Computed values

Crystal	Symmetry	Method	Formation energy [eV/atom]	experimental value
In2W3O12	Pbcn	GGA-PBEsol	-2.01	-
Cr8Hf7VF48	I4/mmm	r2SCAN+U	-3.47	-
TmAgTe2	P3m1	r2SCAN+rVV10	-1.01	-
Er2MgCu2	P4/mbm	r²SCAN	-0.26	-
Ba3V4O13	C2/c	r2SCAN+U	-2.85	-
La8YCu7O24	Pm-3m	r2SCANh	-2.36	-
ZnHfN2	P3m1	r2SCANh	-1.20	-
Mn2Ga2Se5	P-3m1	r2SCAN+rVV10	-0.79	-
Ni16TiSi15O48	P1	r2SCAN+U	-2.35	-
zabuyelite (Li2CO3)	C2/c	HSE	-1.98	formation enthalpy -1215.9 kJ/mol, or -2.1003 eV/atom (298 K)
AgInSe2	R-3m	r²SCAN	-0.47	AgInSe2 (I-42d): formation enthalpy -241.8 kJ/mol, or -0.6265 eV/atom
DyRhCu	Imma	r²SCAN	-0.62	-